First-principles data

With DFT (r2SCAN), we obtain for Nb2MoO8 in P1 (remark: signs depend on the cell's orientation) a Pockels coefficient (r33) of 0.72 pm/V, a Pockels coefficient (r21) of -0.64 pm/V, a Pockels coefficient (r61) of 0.58 pm/V, a Pockels coefficient (r52) of -0.32 pm/V, a Pockels coefficient (r23) of -0.31 pm/V and a Pockels coefficient (r12) of -0.30 pm/V.

Calculations on TeOF2 in P21 with DFT (r2SCAN) (remark: signs depend on the cell's orientation) yield a Pockels coefficient (r32) of 12.3 pm/V, a Pockels coefficient (r12) of 6.12 pm/V, a Pockels coefficient (r52) of -3.77 pm/V, a Pockels coefficient (r22) of 2.39 pm/V, a Pockels coefficient (r43) of 2.09 pm/V and a Pockels coefficient (r41) of -1.16 pm/V.

With r²SCAN and r²SCAN+rVV10, we obtain for the silver indium aluminum selenide AgIn4AlSe8 in P-42m (remark: signs depend on the cell's orientation) a Pockels coefficient (r41) of 5.13 pm/V and a Pockels coefficient (r63) of 4.03 pm/V.

Calculations on Zn2GeSiN4 in I-4 with DFT (r2SCAN) (remark: signs depend on the cell's orientation) yield a Pockels coefficient (r41) of -0.43 pm/V, a Pockels coefficient (r63) of -0.41 pm/V, a Pockels coefficient (r51) of 0.16 pm/V and a Pockels coefficient (r13) of 0.12 pm/V.

With r²SCAN and r²SCAN+rVV10, we obtain for ZnAlSbTe in R3m (remark: signs depend on the cell's orientation) a Pockels coefficient (r33) of -2.77 pm/V, a Pockels coefficient (r22) of 2.15 pm/V, a Pockels coefficient (r13) of 1.79 pm/V and a Pockels coefficient (r51) of 1.77 pm/V.

Calculations on InPSe2S2 in C2 with r²SCAN and r²SCAN+rVV10 (remark: signs depend on the cell's orientation) yield a Pockels coefficient (r43) of 4.16 pm/V and a Pockels coefficient (r22) of -0.93 pm/V.

Calculations on niocalite (Ca7NbSi4O17F) with DFT (r2SCAN) (remark: signs depend on the cell's orientation) yield a Pockels coefficient (r51) of 1.03 pm/V, a Pockels coefficient (r11) of -0.91 pm/V, a Pockels coefficient (r31) of -0.65 pm/V, a Pockels coefficient (r53) of -0.32 pm/V, a Pockels coefficient (r21) of -0.24 pm/V and a Pockels coefficient (r23) of -0.24 pm/V.

Calculations on AgGaTeSe in Cc with r²SCAN and r²SCAN+rVV10 (remark: signs depend on the cell's orientation) yield a Pockels coefficient (r42) of -5.82 pm/V, a Pockels coefficient (r51) of 5.68 pm/V, a Pockels coefficient (r23) of -5.47 pm/V, a Pockels coefficient (r13) of 5.22 pm/V, a Pockels coefficient (r53) of 1.94 pm/V and a Pockels coefficient (r31) of 1.39 pm/V.

Calculations on CsNbB2O6 in Pmn21 with DFT (r2SCAN) (remark: signs depend on the cell's orientation) yield a Pockels coefficient (r33) of -2.25 pm/V, a Pockels coefficient (r13) of 1.63 pm/V, a Pockels coefficient (r51) of -0.75 pm/V, a Pockels coefficient (r23) of 0.65 pm/V and a Pockels coefficient (r42) of -0.07 pm/V.

With r²SCAN and r²SCAN+rVV10, we obtain for the thallium mercury tin selenide Tl2HgSnSe4 in I-42m (remark: signs depend on the cell's orientation) a Pockels coefficient (r63) of -1.09 pm/V and a Pockels coefficient (r41) of -0.63 pm/V.

With r²SCAN and r²SCAN+rVV10, we obtain for Sr4BiAsO in I4mm (remark: signs depend on the cell's orientation) a Pockels coefficient (r13) of 1.88 pm/V, a Pockels coefficient (r51) of 1.33 pm/V and a Pockels coefficient (r33) of -1.31 pm/V.

Calculations on LiGa(NH2)4 in P21 with r²SCAN and r²SCAN+rVV10 (remark: signs depend on the cell's orientation) yield a Pockels coefficient (r22) of -1.28 pm/V, a Pockels coefficient (r61) of -1.11 pm/V, a Pockels coefficient (r52) of 0.49 pm/V, a Pockels coefficient (r32) of -0.30 pm/V, a Pockels coefficient (r43) of 0.18 pm/V and a Pockels coefficient (r41) of 0.09 pm/V.

Calculations on RhSeF in P3m1 with r²SCAN and r²SCAN+rVV10 (remark: signs depend on the cell's orientation) yield a Pockels coefficient (r51) of -4.26 pm/V, a Pockels coefficient (r22) of -4.00 pm/V, a Pockels coefficient (r13) of -2.45 pm/V and a Pockels coefficient (r33) of -1.32 pm/V.

Calculations on germanium dioxide (GeO2) in Ama2 with DFT (r2SCAN) (remark: signs depend on the cell's orientation) yield a Pockels coefficient (r42) of -1.74 pm/V, a Pockels coefficient (r13) of 1.71 pm/V, a Pockels coefficient (r51) of 1.68 pm/V, a Pockels coefficient (r23) of -1.46 pm/V and a Pockels coefficient (r33) of -0.18 pm/V.

With DFT (r2SCAN), we obtain for the Nb-Fe-Pd-Sn compound Nb2FePdSn2 in I-42d (remark: signs depend on the cell's orientation) a Pockels coefficient (r63) of 2.99 pm/V and a Pockels coefficient (r41) of 2.47 pm/V.

Calculations on the hafnium zirconium platinum antimonide Hf2ZrPt4Sb4 in I-42m with DFT (r2SCAN) (remark: signs depend on the cell's orientation) yield a Pockels coefficient (r41) of 2.15 pm/V and a Pockels coefficient (r63) of 2.08 pm/V.

Calculations on half-Heusler TaRhSn with DFT (r2SCAN) (remark: signs depend on the cell's orientation) yield a Pockels coefficient (r41) of -1.91 pm/V.

With DFT (r2SCAN), we obtain for stillwellite-type PrGeBO5 in P31 (remark: signs depend on the cell's orientation) a Pockels coefficient (r22) of -0.41 pm/V, a Pockels coefficient (r51) of -0.37 pm/V, a Pockels coefficient (r33) of 0.32 pm/V, a Pockels coefficient (r11) of -0.27 pm/V, a Pockels coefficient (r41) of -0.25 pm/V and a Pockels coefficient (r13) of -0.15 pm/V.

Calculations on κ-Ga2O3 in Pna21 with DFT (r2SCAN) (remark: signs depend on the cell's orientation) yield a Pockels coefficient (r51) of 0.80 pm/V, a Pockels coefficient (r42) of 0.43 pm/V, a Pockels coefficient (r23) of 0.38 pm/V, a Pockels coefficient (r13) of 0.22 pm/V and a Pockels coefficient (r33) of 0.11 pm/V.

With r²SCAN and r²SCAN+rVV10, we obtain for SnGe3Se4 in Pm (remark: signs depend on the cell's orientation) a Pockels coefficient (r42) of 0.21 pm/V, a Pockels coefficient (r31) of -0.12 pm/V, a Pockels coefficient (r23) of 0.04 pm/V and a Pockels coefficient (r21) of -0.01 pm/V.

With DFT (r2SCAN), we obtain for BaPd(IO3)4 in P1 (remark: signs depend on the cell's orientation) a Pockels coefficient (r33) of 8.87 pm/V, a Pockels coefficient (r32) of -3.56 pm/V, a Pockels coefficient (r11) of -2.97 pm/V, a Pockels coefficient (r43) of -2.78 pm/V, a Pockels coefficient (r21) of -2.53 pm/V and a Pockels coefficient (r53) of -2.44 pm/V.

With DFT (r2SCAN), we obtain for tetragonal stannous fluoride (remark: signs depend on the cell's orientation) a Pockels coefficient (r41) of 0.82 pm/V.

Calculations on the silver vanadium sulfide Ag3VS4 in P-43m with r²SCAN and r²SCAN+rVV10 (remark: signs depend on the cell's orientation) yield a Pockels coefficient (r41) of -0.38 pm/V.

With DFT (r2SCAN), we obtain for the silver mercury aluminum sulfide AgHg2AlS4 in I-42m (remark: signs depend on the cell's orientation) a Pockels coefficient (r41) of 12.6 pm/V and a Pockels coefficient (r63) of 6.31 pm/V.